| Compound | Space group | Method | Result | experiment |
|---|---|---|---|---|
| CrPt6Zn | P4/mmm | r²SCAN | NN Cr–Pt separation 2.75 Å; shortest Pt–Pt distance 2.75 Å; NN Pt–Zn separation 2.76 Å | - |
| Y$_{5}$ZrIr$_{6}$ | Cmmm | r²SCAN | yttrium 4d occupation number per atom 2.1; occupied Y 4d band centre relative to E$_{F}$ -3.05 eV; zirconium 4d occupation number per atom 2.8; occupied Zr 4d band centre relative to E$_{F}$ -3.26 eV; iridium 5d occupation number per atom 8.1; occupied Ir 5d band centre relative to E$_{F}$ -2.78 eV | - |
| TiRu$_{4}$Al$_{3}$ | I4/mmm | r²SCAN | titanium 3d occupation number per atom 2.7; occupied Ti 3d band centre relative to E$_{F}$ -2.25 eV; ruthenium 4d occupation number per atom 7.5; occupied Ru 4d band centre relative to E$_{F}$ -2.17 eV; aluminum 3p occupation number per atom 2.1; occupied Al 3p band centre relative to E$_{F}$ -3.42 eV | - |
| YPd3Ge2 | P63/mmc | r²SCAN | spectral width of the hyperbolic regime 0.00 eV; mean interband ε″ (800–2500 nm) 37 | - |
| ScNiPt$_{4}$Ga$_{2}$ | P4/mmm | r²SCAN | real permittivity ε′ at 633 nm -0.70; optical dielectric constant (imaginary part, 633 nm) 23 | - |
| alpha-MoSi2 | I4/mmm | r²SCAN | K$_{0}$ 220 GPa | bulk modulus 188.7 GPa (tetragonal, 298 K, about 95% dense, 5.966 g/cc) |
| brownmillerite Sr$_{2}$In$_{2}$O$_{5}$ | Ima2 | r²SCAN | elastic constant C$_{44}$ 44.3 GPa; elastic constant C$_{55}$ 44.7 GPa; elastic constant C$_{66}$ 49.0 GPa | - |
| ordered Rb0.25K0.5Li0.25I | Cmcm | r²SCAN+rVV10 | V$_{zz}$ at the Rb nucleus -0.71 ×10²¹ V/m²; η of the EFG at Rb 0.62; abs(C$_{Q}$) for Rb 2.31 MHz; highest ν$_{NQR}$(Rb) 1.23 MHz; V$_{zz}$ at the K nucleus 0.56 ×10²¹ V/m²; η of the EFG at K 0.24 | - |